DFT results

Crystal & System & Theory & Remark & Result \\
\hline
amorphous SiO$_{2}$ presenting 1.4 free OH per nm² & reaction Si* + CH3SH(g) → Si(SCH3)* + H* (on O) at a top Si atom (originally bonded to 4 O), 1.45 nm² slab cell & rev-vdW-DF2//r2SCAN+rVV10 & not checked against measurements; one patch of a glass that a learned potential made; the site is in a strained three-membered ring; the surface is metastable, as it has a lower form & reaction energy of the ligand's uptake -0.99 eV \\
dissociation of adsorbed H$_{2}$ into 2 H adatoms on Ru(0001) at a Cp coverage of 1.3 nm⁻² & slab cell with a surface area of 1.59 nm² & rev-vdW-DF2 & - & H-H distance in the transition state (breaking bond) 1.13 Å; magnitude of the transition state's imaginary frequency (rigid slab) 696 cm-1; net Bader charge on the adsorbate in the transition state -0.14 e \\